the reaction Si2H6* + Cl* → SiH3SiH2* + HCl* on Si-terminated NbSi2(10-12) / RPBE//rev-vdW-DF2 / E_act vs. separately adsorbed reactants: 1.37 eV
amorphous-phase Al₂SiO₅, reaction Si-O + H2O → Si-OH + H-O of one molecule with one Si-O bond, mean value for 3 representative bonds / r²SCAN+rVV10 (remark: barely checked against measurements; a learned potential made the glass; probably about 0.2 eV too low, to judge by coupled cluster on molecules; the search is unsure in glasses with a metal; at some sites the attacked bond doesn't fully break; includes the molecule's move from another atom, where it may react more easily; at some sites a higher saddle may lie on the way) / activation barrier ΔE‡ referenced to the molecule's most stable precursor state at the bond: 2.35 eV
amorphous InGaZnO4 of low density (4.75 g/cm³), O atom (neighbours Ga at 1.80 Å (which has 4 O), Ga at 1.92 Å (4 O), In at 2.24 Å (4 O); 1.96 Å from the defect) at an O vacancy (charge +1; the missing O was bonded to 1 In and 2 Ga; nearest metals In at 1.7 Å, Ga at 1.8 Å, Ga at 2.3 Å, Ga at 3.2 Å and Ga at 3.6 Å) / HSE06 on r²SCAN geometries (remark: not checked against measurements; a learned potential made the glass; this form is never the stable one in HSE06) / ¹⁷O isotropic hfcc: -53.9 MHz / principal ¹⁷O HFCC (smallest in magnitude): -45.4 MHz / principal value of A(¹⁷O) with the second-largest magnitude: -45.6 MHz / principal ¹⁷O HFCC (largest in magnitude): -70.8 MHz
Ga_int inside the layer in free-standing GaTe monolayer / HSE (remark: the same atoms are lower as another defect; not checked against measurements) / neutral defect formation energy relative to bulk Ga: 2.05 eV / E_f (q = 0, Ga-rich): 2.05 eV / E_f (q = 0, Te-rich): 2.99 eV
O-site vacancy in 2:1 Ga:Zn amorphous oxide (cation atomic ratio), EF − E_CBM = 0, Δμ = 0 with respect to ½O₂ / HSE (remark: a learned potential made the glass; not checked against measurements) / sample-to-sample standard deviation of the lowest-energy-site formation energy, charge state +2: 0.31 eV / sample-to-sample standard deviation of the lowest-energy-site formation energy, charge state 0: 0.15 eV
the gas-phase reaction AlHF2 → AlHF + F / a collision-limit estimate on r²SCAN-D4//PBE0-D3(BJ) with Lindemann falloff (remark: not checked against measurements) / log10 of an upper bound on the rate constant in s⁻¹ at 300 °C, in 100 Pa of N₂: -44.9
an O vacancy with added F near the interface of amorphous HfO2 on amorphous In3GaZn2O8, 0.8 Å into the amorphous HfO2 from interface 1 / HSE (remark: one site in one model) / total spin magnetic moment (q = +1): 0.00 μB / nearest-neighbour distance of the F atom (F–Hf), q = +1: 2.247 angstrom / partial charge of the fluorine atom from intrinsic atomic orbitals, charge state +1: -0.51 e
amorphous SiO2 with 4.1 OH per nm², reaction O-H* + AlMe3 → O-AlMe2* + CH4 (AlMe3 = trimethylaluminium) at a full inhibitor layer of bis(dimethylamino)dimethylsilane (bound by SiMe2(NMe2)2 + H* → SiC4H12N* + C2H7N; 2.1 per nm²), less one molecule per cell,, 1.45 nm² cell / r²SCAN+rVV10 (remark: one patch of a glass that a learned potential made; the reference layer relaxed to a lower form; the slab has a lower form) / d(H–C) of the reacting pair at the TS: 1.57 angstrom / d(Al–O) of the reacting pair at the TS: 1.95 angstrom / d(O–H) of the reacting pair at the TS: 1.13 angstrom / d(Al–C) of the reacting pair at the TS: 2.09 angstrom
reaction CoCl* + H* → Co* + HCl* on Co(0001) / rev-vdW-DF2 (remark: this method puts whole depositions too far uphill) / ΔE_rxn (species adsorbed separately): 1.69 eV
O vacancy close to the Si(001)/SiO₂ interface, d = 0.6 Å from interface 2 into a-SiO₂, local coordination 2 × Si / HISS (remark: one site in one model; the same calculation in HSE06 missed its lab check) / effective correlation energy U_eff at charge state +1: -1.31 eV
Si0.5Ge0.5(100)-(2×1), with one H on each dimer atom, reaction Ge-H* + SiHCl3 → Ge-SiHCl2* + HCl, 1.22 nm² cell, gas at 10 Pa / transition-state theory on ωB97M-V//r²SCAN+rVV10 (remark: r2SCAN+rVV10 missed its lab check on sticking probabilities; an upper limit; one random arrangement of the alloy; other bonds change too; with estimated vibrations) / log10 of the site-normalised net rate (s⁻¹) at 150 °C, parallel reactions not considered: -18.4 / log10 of the site-normalised net rate (s⁻¹) at 250 °C, parallel reactions not considered: -14.8 / log10 of the site-normalised net rate (s⁻¹) at 350 °C, parallel reactions not considered: -12.3 / log10 of the site-normalised net rate (s⁻¹) at 450 °C, parallel reactions not considered: -10.5
free-standing (1̄11) slab of monoclinic (P21/c) HfO₂ with 5 cation layers, p(1×2) cell, clean slab / r²SCAN+rVV10 (remark: not checked against measurements; the k-mesh can miss a band edge) / average ionization potential of the two surfaces: 6.84 eV / mean of the top- and bottom-surface EAs: 2.62 eV / calculated band-gap energy (counting any surface states): 4.22 eV
gaseous SiCl2Br⁺, singlet, cation of: bromodichlorosilyl radical / ωB97X-D3(BJ) / silicon–chlorine distance (centre to ligand): 1.947 angstrom / distance between the silicon and bromine atoms: 2.094 angstrom / smallest bromine–silicon–chlorine angle: 120 deg / largest Br–Si–Cl bond angle: 121 deg / Cl–Si–Cl angle: 119 deg
thermal ALD of Ni2Si on Ni-terminated δ-Ni2Si(100) (axes b < a < c) from Ni(iPr-amd)2, then SiH4, then H2, doses: 10 Pa for 2 s then 100 Pa for 10 s then 100 Pa for 10 s, with 5 s purges, iPr-amd: N,N'-diisopropylacetamidinate / a mean-field microkinetic model on r²SCAN+rVV10//rev-vdW-DF2 (worse than guessing on published processes) (remark: this model missed its lab check; growth from the precursor alone may be false; the model has no sink for the precursor's carbon, so any that stays limits growth; saturation is unsure, as dense layers rebuild the surface; no growth of Ni2Si, with solid SiC favoured; that may be false, as this functional puts deposition too far uphill) / net Ni deposition per ALD cycle at 100 °C: 0.054 atoms/nm² / net Si deposition per ALD cycle at 100 °C: 0.11 atoms/nm²
wurtzite AlN co-doped with Zn (8.33% of cation sites) and Ti (8.33% of cation sites), (0001) layer biaxially strained by +2%, one Al₄₀Zn₄Ti₄N₄₈ quasirandom cell, no configurational averaging / HSE06 on r²SCAN+rVV10 geometries (remark: this method missed its lab check) / calculated band-gap energy (counting any defect levels): 2.90 eV
Al(C₂H₅)₃(ads) → Al(C₂H₅)₂(ads) + C₂H₅(ads) on RuAl(100) (Al termination, O precoverage 15.8 nm⁻²), in-plane cell area 1.07 nm² / harmonic transition-state theory on rev-vdW-DF2 (remark: this method missed its lab check on clean surfaces' barriers; the surface itself rearranges; may include a further rebuilding of the surface; may be too fast, as any rise to the separated fragments isn't counted) / base-10 logarithm of the reaction probability per incident gas molecule at 300 °C, if not blocked by the layer: 0.0